ordered HfS0.25Se1.75 (P3m1), -1% biaxial strain in the (0001) plane by optB88-vdW => average in-plane normal stress (+ tensile, − compressive) -1.430 GPa
ordered Cd0.5Hg0.5Te (R3m) by DFT-PBE => frequency of the lowest Γ-point optical mode (negative values denote imaginary frequencies) 23.64 cm-1
Al4TeSe2S, sheet, +4% uniaxial strain in its plane, at right angles to a shortest lattice vector by DFT-PBEsol => CBM effective mass 0.52 mₑ
BGaP2 (P-4m2) by DFT (r2SCAN) => CBM effective mass 0.26 mₑ